With DFT-r2SCAN, we obtain for ordered In0.2Al0.8Sb (No. 160) a lowest optical phonon at the zone centre (negative if imaginary) of 32.37 cm⁻¹, a mean lattice thermal conductivity at 300 K of 21.85 W/(m K), a lattice thermal conductivity across the c axis at 300 K of 26.61 W/(m K) and a mean lattice thermal conductivity at 300 K with a single isotope of each element of 22.40 W/(m K).

Calculations on SrRhCl6 (strontium rhodium chloride) (No. 166) with MS0 yield a volume of 28.6 Å³ per atom.